Computed values

compound  symmetry  case  theory  remark  ionization potential (IP) [eV]
potassium hexachlorostannate(IV)  P2$_1$/c  (011)-oriented surface, KCl termination above 4 Cl, from the bulk band edges  r2SCAN+rVV10  -  7.45
(001) barytocalcite barium calcium carbonate surface  -  O termination above C, from the bulk band edges  DFT-r2SCAN  -  6.78
Cd2GeSiP4  I-4  (001) surface, ending in half a plane of P over CdGe, from the bulk band edges  DFT-HSE06  -  5.86
(001) GaAl$_3$O$_6$ surface  P$\bar{1}$  Al$_2$O$_4$ termination above GaAl, from the bulk band edges  DFT-r2SCAN  -  7.00
(010) SrNb$_6$O$_{16}$ surface  Amm2  Nb$_2$O$_2$ termination above O, from the bulk band edges  DFT-r2SCAN  -  6.39
(111) MgH$_4$C$_4$O$_6$ surface  C2/c  half a plane of H termination above O, from the bulk band edges  DFT-HSE06  -  8.41
ScGa(BO3)2  R-3  (10-14) surface, ending in O over O and ScGaB2O2, from the bulk band edges  DFT-HSE06  -  8.75
(023) strontium thiogallate surface  Cccm  half a plane of Ga$_2$S$_2$ termination above S, from the bulk band edges  DFT-r2SCAN  -  6.32
(11$\bar{1}$) beta-tantalum oxynitride surface  -  O termination above N, from the bulk band edges  DFT-r2SCAN  -  6.79
(110) β-silicon triboride surface  -  B termination above 2 B, from the bulk band edges  DFT-HSE06  -  5.21
K3AuO  Pm-3m  (210) surface, ending in K2O over KAu, from the bulk band edges  DFT-HSE06  -  3.22
(010) Ag$_3$Cu$_3$P$_2$S$_8$ surface  P1  S termination above Cu$_2$S, from the bulk band edges  DFT-r2SCAN  -  5.45
rock-salt ScN  Fm-3m  (210) surface, ending in ScN over ScN, from the bulk band edges  DFT-r2SCAN  -  3.67
BaCrF4  I4/mcm  (001) surface, ending in half a plane of Cr over 2 F, from the bulk band edges  r2SCAN+U  -  5.66
(100) AgGeNbO$_5$ surface  C2/c  O termination above O and AgGeNbO, from the bulk band edges  DFT-r2SCAN  -  5.81
(110) stannite CuZn$_2$InS$_4$ surface  I$\bar{4}$2m  S termination above 2 Zn, from the bulk band edges  DFT-HSE06  -  6.23
(01$\bar{1}$8) GaAlAsP surface  R3m  GaAlAsP termination above GaAlAsP, from the bulk band edges  DFT-HSE06  -  5.72
(001) BaSr$_2$O$_3$ surface  Immm  half a plane of BaO termination above Sr, from the bulk band edges  DFT-r2SCAN  -  3.27
Li4PbO4  Cmcm  (111) surface, ending in O over 3 Li, from the bulk band edges  DFT-HSE06  -  6.96
(001) K$_3$NpO$_4$(OH)$_2$·2H$_2$O surface  P2$_1$/c  O$_2$H termination above H, from the bulk band edges  DFT-r2SCAN  -  5.92
(11$\bar{2}$0) tricalcium tungstate surface  R$\bar{3}$  half a plane of O termination above 2 Ca, 2 O and Ca, from the bulk band edges  DFT-r2SCAN  -  5.12
NaMo6Cl13  P-1  (001) surface, ending in Cl over Cl and Cl, from the bulk band edges  DFT-HSE06  -  7.12
(001) weberite-type La$_3$TaO$_7$ surface  -  2 O termination above LaTa, from the bulk band edges  DFT-r2SCAN  -  6.01
(100) PrHo$_3$S$_6$ surface  P2$_1$/m  S termination above Ho, from the bulk band edges  DFT-HSE06  4f levels left out  5.67